orthorhombic Fe₃CoNi₂P₃ (space group Amm2); DFT-PBE; heat of formation: -0.48 eV atom⁻¹
trigonal InAlBN₃ (space group P3m1); PET-OMAD-S (machine-learned potential); heat of formation: -0.46 eV atom⁻¹
rhombohedral In₄GaP₃Sb₂ (space group R3m); PET-MAD-S 1.6 (machine-learned potential); heat of formation: -0.23 eV atom⁻¹
cubic Li₂AgSn (space group Fm-3m); PET-MAD-S 1.6 (machine-learned potential); heat of formation: -0.30 eV atom⁻¹
HfGeZr2S8 (space group C222); DFT-PBEsol (remark: doubtful: it includes the strain energy of another functional's geometry); heat of formation: -1.10 eV atom⁻¹
hexagonal LaRe₃Si₂ (space group P6/mmm); DFT-PBEsol; heat of formation: -0.26 eV atom⁻¹
monoclinic Ge₂SnN₄ (space group Pm); DFT-PBEsol (remark: doubtful); heat of formation: -0.01 eV atom⁻¹
K2PtCl6-type Rb₂WCl₆; PET-OMAD-S (machine-learned potential); heat of formation: -1.39 eV atom⁻¹ [measured: formation enthalpy -1429 kJ/mol (single crystal, 298 K)]